Q: What does r2SCAN meta-GGA give for LaRhGe₃ (#107)?
A: The permittivity at 633 nm (ε1) is 2.2 and the permittivity at 633 nm (ε2) is 23.

Task: estimate the r2SCAN meta-GGA result for CaAg₂Sb₂ (#63).
Answer: permittivity at 633 nm (ε1) -2.1 and permittivity at 633 nm (ε2) 9.5

Q: What does r2SCAN meta-GGA give for Rh6Zn5Si (Immm)?
A: The permittivity at 633 nm (ε1) is 0.48 and the permittivity at 633 nm (ε2) is 15.

Task: estimate the r2SCAN meta-GGA result for SrCo₂Zn₃ (#191).
Answer: permittivity at 633 nm (ε1) -8.0 and permittivity at 633 nm (ε2) 21

Q: What does r2SCAN meta-GGA give for ScRuH (#51)?
A: The permittivity at 633 nm (ε1) is 5.6 and the permittivity at 633 nm (ε2) is 21.

Task: estimate the r2SCAN meta-GGA result for Ca₂Ni₂Zn₁₅ (#166).
Answer: permittivity at 633 nm (ε1) -12 and permittivity at 633 nm (ε2) 22

Q: What does r2SCAN meta-GGA give for Ba₂In₅Ga₃ (#115)?
A: The permittivity at 633 nm (ε1) is -1.0 and the permittivity at 633 nm (ε2) is 26.

Task: estimate the r2SCAN meta-GGA result for ErCuGe (#186).
Answer: permittivity at 633 nm (ε1) 7.4 and permittivity at 633 nm (ε2) 44

Task: estimate the r2SCAN meta-GGA result for ScMgAu₄Al₂ (#166).
Answer: permittivity at 633 nm (ε1) -12 and permittivity at 633 nm (ε2) 16

Q: What does r2SCAN meta-GGA give for La2Al3Si (Pmm2)?
A: The permittivity at 633 nm (ε1) is -1.1 and the permittivity at 633 nm (ε2) is 17.

Task: estimate the r2SCAN meta-GGA result for La2Cu3Ga5 (Ibam).
Answer: permittivity at 633 nm (ε1) -0.73 and permittivity at 633 nm (ε2) 19

Task: estimate the r2SCAN meta-GGA result for Zr3Ru4Al (R-3m).
Answer: permittivity at 633 nm (ε1) 13 and permittivity at 633 nm (ε2) 20

Q: What does r²SCAN+rVV10 give for AuSn₂Bi (#160)?
A: The permittivity at 633 nm (ε1) is -23 and the permittivity at 633 nm (ε2) is 18.

Q: What does r2SCAN meta-GGA give for Li3Au (Fm-3m)?
A: The permittivity at 633 nm (ε1) is -17 and the permittivity at 633 nm (ε2) is 4.3.

Q: What does r2SCAN meta-GGA give for Ni4SbAs (Imma)?
A: The permittivity at 633 nm (ε1) is -4.3 and the permittivity at 633 nm (ε2) is 20.

Task: estimate the r2SCAN meta-GGA result for Cu₂AgAu (#225).
Answer: permittivity at 633 nm (ε1) -13 and permittivity at 633 nm (ε2) 5.5

Task: estimate the r2SCAN meta-GGA result for Ni₄InSi (#26).
Answer: permittivity at 633 nm (ε1) -5.1 and permittivity at 633 nm (ε2) 17

Q: What does r2SCAN meta-GGA give for SrAu₂In (#166)?
A: The permittivity at 633 nm (ε1) is -9.3 and the permittivity at 633 nm (ε2) is 7.0.

Task: estimate the r2SCAN meta-GGA result for Zr₂AuZn₂ (#127).
Answer: permittivity at 633 nm (ε1) 1.2 and permittivity at 633 nm (ε2) 24

Task: estimate the r2SCAN meta-GGA result for YSbS (P4/nmm).
Answer: permittivity at 633 nm (ε1) 1.3 and permittivity at 633 nm (ε2) 6.3

Task: estimate the r2SCAN meta-GGA result for ScNiC₂ (#129).
Answer: permittivity at 633 nm (ε1) -0.96 and permittivity at 633 nm (ε2) 20

Q: What does r2SCAN meta-GGA give for SrPtGe (#187)?
A: The permittivity at 633 nm (ε1) is -11 and the permittivity at 633 nm (ε2) is 9.8.

Q: What does r2SCAN meta-GGA give for PdCu4Au (F-43m)?
A: The permittivity at 633 nm (ε1) is -6.0 and the permittivity at 633 nm (ε2) is 25.

Task: estimate the r2SCAN meta-GGA result for V2WRh9 (R-3m).
Answer: permittivity at 633 nm (ε1) 3.1 and permittivity at 633 nm (ε2) 64